{"compound": "scheelite-type lutetium vanadate", "system": "(110) biaxial strain, ε = -3.6%", "method": "GGA-PBEsol", "remark": "doubtful", "hole mass (harmonic mean over directions) [m_e]": 1.685}
{"compound": "MgVSbO6", "space_group": "Cm", "method": "GGA-PBEsol", "remark": "doubtful", "hole mass (harmonic mean over directions) [m_e]": 5.387}
{"compound": "silicon(IV) selenide (SiSe2)", "space_group": "Ibam", "system": "+1.5% [100] uniaxial strain, lateral dimensions fixed", "method": "r2SCAN+rVV10", "hole mass (harmonic mean over directions) [m_e]": 1.518}
{"compound": "SiNH6F", "space_group": "R3m", "method": "r2SCAN meta-GGA", "remark": "doubtful", "hole mass (harmonic mean over directions) [m_e]": 5.720}
{"compound": "BeCd3Se2Te2", "space_group": "Pmm2", "method": "rSCAN", "hole mass (harmonic mean over directions) [m_e]": 0.249, "median energy of the optical transitions [eV]": 5.065}
{"compound": "CClN", "space_group": "Pmmn", "system": "at 1.5 GPa", "method": "r2SCAN meta-GGA", "remark": "doubtful", "hole mass (harmonic mean over directions) [m_e]": 3.759}
{"compound": "Mg2MnSe3", "space_group": "Imm2", "system": "at 2 GPa", "method": "GGA-PBEsol", "remark": "doubtful", "hole mass (harmonic mean over directions) [m_e]": 0.447}
{"compound": "Rb2PbCl4", "space_group": "C2/m", "method": "r2SCAN meta-GGA", "hole mass (harmonic mean over directions) [m_e]": 2.067}
{"compound": "CsTlF2", "space_group": "Amm2", "method": "GGA-PBEsol", "remark": "doubtful", "hole mass (harmonic mean over directions) [m_e]": 0.823}
{"compound": "BaCrO4", "space_group": "I41/a", "system": "at 2.5 GPa", "method": "GGA-PBEsol", "hole mass (harmonic mean over directions) [m_e]": 2.155}
{"compound": "ZnSiO3", "space_group": "R32", "system": "-1% biaxial strain in the (0001) plane", "method": "GGA-PBEsol", "remark": "doubtful", "hole mass (harmonic mean over directions) [m_e]": 1.266}
{"compound": "MgCdZnHgS4", "space_group": "Pmm2", "method": "SCAN+rVV10", "hole mass (harmonic mean over directions) [m_e]": 0.448}
{"compound": "disilicon hexaiodide (SiI3)", "space_group": "R-3", "method": "PBEsol+D3", "hole mass (harmonic mean over directions) [m_e]": 1.135}
{"compound": "WMo2S6", "system": "two-dimensional structure, +3% in-plane biaxial strain", "method": "GGA-PBEsol", "hole mass (harmonic mean over directions) [m_e]": 2.326, "energy relative to the unstrained cell [meV/atom]": 26.64, "mean in-plane stress, positive in tension [N/m]": 4.721}
{"compound": "Rb2K2ZnBi2", "space_group": "R-3m", "method": "N12", "hole mass (harmonic mean over directions) [m_e]": 1.297, "shear modulus (Hill average) [GPa]": 4.78, "Young's modulus (Hill average) [GPa]": 12.34, "elastic constant C11 [GPa]": 17.84, "elastic constant C12 [GPa]": 6.24}
{"compound": "C6H6O4", "space_group": "P21", "method": "optB88-vdW", "remark": "doubtful", "hole mass (harmonic mean over directions) [m_e]": 4.028}
{"compound": "Li3CuI4", "space_group": "Amm2", "method": "r2SCAN+SOC", "hole mass (harmonic mean over directions) [m_e]": 1.023}
{"compound": "r-boron nitride", "system": "sheared by +1.5% between the [1-100] and [11-20] axes", "method": "AK13", "remark": "doubtful", "hole mass (harmonic mean over directions) [m_e]": 1.102}
{"compound": "caesium manganese bromide (CsMnBr3)", "space_group": "P63/mmc", "method": "PBEsol+U", "remark": "not the ground state; doubtful", "hole mass (harmonic mean over directions) [m_e]": 0.927}
{"compound": "C8H2F4S4", "space_group": "C2/m", "system": "at 4.5 GPa", "method": "DFT-LDA", "hole mass (harmonic mean over directions) [m_e]": 1.375}
{"compound": "C7H5NS5", "space_group": "P-1", "system": "-1.5% [100] uniaxial strain, lateral dimensions fixed", "method": "r2SCAN+D3(BJ)", "hole mass (harmonic mean over directions) [m_e]": 1.659, "energy relative to the unstrained cell [meV/atom]": 0.603, "uniaxial stress, positive in tension [GPa]": -0.902}
{"compound": "CO2", "space_group": "R-3c", "system": "at 0.5 GPa", "method": "DFT-LDA", "hole mass (harmonic mean over directions) [m_e]": 4.685}
{"compound": "ordered Mg0.125Zn0.875O", "space_group": "Cm", "system": "(100) biaxial strain, ε = -0.8%", "method": "vdW-DF-C09", "hole mass (harmonic mean over directions) [m_e]": 0.585}
{"compound": "CuAl3P2S2", "space_group": "P-4m2", "method": "GGA-PBEsol", "hole mass (harmonic mean over directions) [m_e]": 0.648, "shear modulus (Hill average) [GPa]": 39.09, "Young's modulus (Hill average) [GPa]": 102.2, "elastic constant C11 [GPa]": 155.5, "elastic constant C12 [GPa]": 42.66}